Simulation summary

Formula & Space group & System & Theory & Density of states at the Fermi level [states/(eV atom)] \\
\hline
RuAl & Pm-3m & randomly placed interstitial B atoms, 2.8 per 100 lattice sites & DFT (PBEsol) & 0.72 \\